First-principles data

- zinc-blende ZnTe, N replacing Te (N_Te), in its lowest form at each charge: HSE06 hybrid DFT (remark: not checked against measurements) variation in defect formation energy with Fermi level at the top of the valence band, charge state -1, isotropic volume change of -1.5% -228 meV, variation in defect formation energy with Fermi level at the top of the valence band, charge state -1, isotropic volume change of +1.5% 217 meV, formation energy at -2% (001) biaxial strain relative to the unstrained crystal, charge state -1, Fermi level at the valence band maximum -348 meV, formation energy at +2% (001) biaxial strain relative to the unstrained crystal, charge state -1, Fermi level at the valence band maximum 165 meV, change in defect formation energy at -1% strain under uniaxial stress along [110], charge state -1, Fermi level at the VBM -117 meV, change in defect formation energy at +1% strain under uniaxial stress along [110], charge state -1, Fermi level at the VBM 41 meV
- reaction SiH3N(CH3)2* → SiH2N(CH3)2* + H* on Ni-terminated δ-Ni2Si(100) (axes b < a < c) precovered with 13.4 Si per nm², 1.05 nm² cell: harmonic transition-state theory on RPBE//rev-vdW-DF2 (remark: the surface itself rearranges; may be too fast, as any rise to the separated fragments isn't counted) reactive sticking coefficient at 300 °C (log10) -11.5
- uncoated RuAl(110) substrate, ordered monolayer of the phosphonic acid C6H6F9O3P (R-PO(OH)2 → RPO3H* + ½ H2, R = 1H,1H,2H,2H-perfluorohexyl), 3.19 molecules per nm², 2 per cell: BEEF-vdW on rev-vdW-DF2 geometries (remark: this kind of calculation missed its lab check; r2SCAN+rVV10's magnetism here may be an artefact; such changes were mostly too negative) work function difference (coated minus uncoated) -0.08 eV
- ZrN (zirconium nitride) (Fm-3m, No. 225), Cd diffusion by exchange with a vacancy, on Zr's site, paired with a vacancy of Zr: r2SCAN meta-GGA Q_Bader(Cd), lowest-energy state 1.04 e, magnetic moment of Cd in the lowest-energy state 0 μB, defect-induced volume change upon relaxation, lowest-energy state -1.0 Å³, nearest cadmium-nitrogen separation in the lowest-energy state 2.29 Å
- amorphous 2:1:3 indium-gallium-zinc oxide, Zn atom (bonded to 4 O; to 5 O without the defect; 3.76 Å from the defect) at interstitial H (charge -1; as H on metal; nearest metals Zn at 1.6 Å, Zn at 1.7 Å, Zn at 2.8 Å, Zn at 2.8 Å and Ga at 3.0 Å): r2SCAN meta-GGA (remark: not checked against measurements; a learned potential made the glass; usually not the lowest form at this charge; without the cell's charged background, about 0.2 eV higher per unit of positive charge; with the core hole its sign may differ) initial-state chemical shift of the Zn 1s binding energy from its mean in the defect-free film 0.43 eV, initial-state Zn 1s core-level shift (CLS) from the same atom's binding energy in the pristine structure -0.30 eV
- sinoite (disilicon dinitride oxide), Sc replacing Si (Sc_Si), charge +1, spin 1, about C1 symmetry, nucleus: N with 2 Si at 1.75 to 1.76 Å and 1 Sc at 2.17 Å, with the most spin: HSE06 hybrid DFT principal component of A(¹⁴N) with the smallest absolute value -5.33 MHz, principal component of A(¹⁴N) with the second-largest magnitude -6.22 MHz, largest-magnitude principal component of the nitrogen-14 hyperfine interaction 49.5 MHz, core-polarization contribution to the ¹⁴N isotropic hyperfine coupling constant -18.5 MHz
- polar orthorhombic (Pca21) HfO2 with Gd on 6.25% of the cation sites and compensating vacancies on 1.56% of the O sites, clamped to the polar phase's (001) plane at -2% biaxial strain, in its own lowest orientation, one quasi-random Hf30Gd2O63 cell: HSE06 on r²SCAN+rVV10 geometries (remark: not checked against measurements; 4f levels left out) calculated bandgap (counting any defect levels) 4.95 eV
- β-Ga2O3 (C2/m), Be on Ga's site next to S on O's site, charge +3, on the O site with 4 Ga at 1.87 to 2.07 Å and the Ga site with 6 O at 1.94 to 2.07 Å: r2SCAN meta-GGA mean Bader charge on the 2 O atoms in the lower-valued of 2 groups at 2.1 Å from the defect centre -1.41 e, O Bader charge averaged over 2 atoms of the type with the higher signed value among 2 types 2.1 Å from the defect center -1.28 e, Bader charge of one O atom 2.6 Å from the defect center -1.40 e, q_Bader(Ga) averaged over 2 atoms 2.7 Å from the defect center 1.95 e, Bader charge of one Ga atom 2.9 Å from the defect center 1.78 e, Bader charge of one O atom 3.0 Å from the defect center -1.28 e
- amorphous 5:1:6 indium-gallium-zinc oxide, Zn atom (bonded to 5 O; to 4 O without the defect; 3.78 Å from the defect) at interstitial H (charge -1; as a hydroxyl; nearest metals Zn at 2.3 Å, Zn at 2.6 Å, In at 2.7 Å, In at 2.9 Å and In at 2.9 Å): r2SCAN meta-GGA (remark: such values missed their lab check; a learned potential made the glass; it may ionize in a larger cell; metals trap two of the electrons, and in HSE06 such forms are almost never as stable as charge +1; includes a lasting rearrangement of the glass; the sign means little, as η is near 1) QCC C_Q for Zn-67 18.4 MHz, quadrupole asymmetry parameter η 0.91
- Cl-capped Ge(111) (Cl:Ge = 1:1 in the top layer) carrying 0.8 adsorbed O per nm², removal of one surface atom as GeO(g), 1.25 nm² cell: HSE06//r²SCAN+rVV10 (remark: not checked against measurements; a rebuilt layer, which a real surface needn't reach; an upper bound) energy required for removal at the least strongly held site found, any ligands being taken from the surface 3.29 eV
- W(C6H6) adsorbed on W(110): rev-vdW-DF2 (remark: an adsorbate's ring lies on the surface, and has nearly left its metal) net atoms-in-molecules (AIM) charge of the adsorbate -1.24 e
- rock-salt magnesium oxide, N replacing O paired with Ti replacing Mg (N_O–Ti_Mg), charge +2, spin 1/2, about C2v symmetry, nucleus: O with 6 Mg at 2.05 to 2.11 Å, 3.05 Å from the atom with the most spin, mean of 4 alike: HSE06 hybrid DFT smallest-magnitude principal value of the ¹⁷O hyperfine tensor 1.17 MHz, intermediate-magnitude principal value of the ¹⁷O hyperfine tensor 1.18 MHz, largest-magnitude principal value of the ¹⁷O hyperfine tensor -2.98 MHz, core-polarization contribution to the ¹⁷O isotropic hyperfine coupling constant 0.91 MHz
- ZrSiO4 (zirconium silicate) (I41/amd, No. 141), O vacancy (V_O), charge +1, spin 1/2, about Cs symmetry, nucleus: Zr with 8 O at 2.11 to 2.29 Å, 3.66 Å from the atom with the most spin: PBEsol on HSE06 geometries (remark: this charge is never the stable one; the isotropic part lacks core polarization) axial hyperfine parameter b of ⁹¹Zr (defined by A∥ = a + 2b) -2.47 MHz
- interstitial chlorine just below the molybdenum (111) surface, 1.9 Cl atoms/nm², most stable site 2.15 to 4.3 Å deep: rev-vdW-DF2 vertical offset of Cl above the highest atoms of the clean substrate -4.45 Å, nearest Cl–Mo separation 2.19 Å, Cl Bader charge -0.91 e
- bare TiN(111), ending in Ti, reacted RuO4 (split into Ru (on Ti) and 4 × O (on Ti)), coverage 1.08 per nm²: r²SCAN on r²SCAN+rVV10 geometries (remark: other products may be lower) WF after adsorption 4.42 eV
- amorphous In-Ga mixed oxide with a molar In-to-Ga ratio of 2:1, In atom (bonded to 7 O; to 6 O without the defect; 3.81 Å from the defect) at interstitial H (charge +1; as a hydroxyl; nearest metals Ga at 2.5 Å, In at 2.7 Å, In at 2.8 Å, Ga at 3.1 Å and In at 3.1 Å): r2SCAN meta-GGA (remark: such values missed their lab check, which had only other elements; a learned potential made the glass; includes a lasting rearrangement of the glass) ¹¹⁵In C_Q 147 MHz, quadrupole asymmetry parameter η 0.23
- the reaction cyclo[C(CH2CH2)CHCHCHCH]* + O* → cyclo[C(CH2CH)CHCHCHCH]* + OH* on Ir(100): rev-vdW-DF2 transition-state C–H bond length for the bond being broken 1.41 Å, hydrogen-oxygen distance in the activated complex (bond being formed) 1.24 Å, imaginary frequency of the transition state (magnitude, rigid slab) 1493 cm-1, transition-state net Bader charge of the adsorbate -0.92 e, ZPE correction to the forward barrier -0.19 eV
- gaseous OsCl4, name: osmium tetrachloride: binary-encounter-Bethe (BEB) theory on G0W0 levels//ωB97X-D3(BJ) (remark: not checked against measurements; a ground state's spin is unsure) electron-impact ionisation rate coefficient for Maxwellian electrons at kT = 2 eV 3.7e-16 m³/s, electron-impact ionisation rate coefficient for Maxwellian electrons at kT = 3 eV 3.5e-15 m³/s, electron-impact ionisation rate coefficient for Maxwellian electrons at kT = 5 eV 2.5e-14 m³/s, electron-impact ionisation rate coefficient for Maxwellian electrons at kT = 10 eV 1.3e-13 m³/s
- c-boron nitride, migration of the Mo interstitial, path: the lowest for long-range travel, charge +2: GGA-PBEsol (remark: not checked against measurements) migration barrier 1.64 eV
- amorphous Ga-Zn mixed oxide with a molar Ga-to-Zn ratio of 1:1, O atom (bonded to 2 Ga and 1 Zn; 2.97 Å from the defect) at an O vacancy (charge +2; the missing O was bonded to 1 Ga and 2 Zn; nearest metals Ga at 2.3 Å, Zn at 2.4 Å, Zn at 2.9 Å, Ga at 2.9 Å and Ga at 3.1 Å): r2SCAN meta-GGA (remark: such values missed their lab check; a learned potential made the glass) nuclear quadrupole coupling constant C_Q of ¹⁷O 5.36 MHz, quadrupole asymmetry parameter η 0.30
- substitutionally In-doped MgZnO2 (Pmc21), In_Mg on 3.12% of the Mg sites, 6.6×10²⁰ cm⁻³, ordered alloy, periodic array of neutral dopants, at the undoped r2SCAN lattice, no spin-orbit coupling: TASK on r²SCAN geometries (remark: not checked against measurements) electron Fermi energy referenced to the conduction band edge 0.557 eV
- O_i point defect near the interface of a-SiO2 on a-InGaZnO4, 4.7 Å into the amorphous InGaZnO4 from interface 1, bonded to 1 In + 1 O + 1 Zn at charge +2, bonded to 1 Ga + 1 In + 1 Zn at charge -2: TASK (remark: one site in one model; a metastable level in HSE06; the glass itself may hold the carrier; not converged with the cell's size; the same calculation in HSE06 missed its lab check) Et − Ev (-1/-2), a-InGaZnO4 0.52 eV
- an O vacancy near the interface of orthorhombic HfO2(100) on amorphous Al2O3, 1.3 Å into the amorphous Al2O3 from interface 1, at a site bonded to 3 Al: HSE06 hybrid DFT (remark: one site in one model) M_tot (spin) for charge state +1 1 μB, shortest Al-Al distance across the vacancy in charge state +1 3.38 Å, maximum Hirshfeld spin moment on a single atom (Al), charge state +1 0.46 μB
- Ru(0001), with a quarter layer of O in hcp hollows (2×2), band of the skeletal bend at N bonded to two C, Hf and Ru (one mode per cell) at the reacting site after the step Hf(NMe2)4 → Hf(NMe2)3* + NMe2*, 1.0 nm² cell: GGA-PBEsol (remark: such values missed their lab check in r2SCAN+rVV10; the product may have lower forms) band position (harmonic approximation) 431 cm-1